Compound  Space group  Case  Method  Computed smallest direct gap [eV]
ScAlN2  R-3m  (10-10) surface, 5.3 Å film  HSE06  1.296